Formula; Space group; Theory; Remark; Magnetic moment per atom [μB/atom]
MnSiAl; P42/mmc, no. 131; HSE; -; 1.0
manganese ditelluride (MnTe2); P63/mmc, no. 194; LDA; not the ground state; 1.0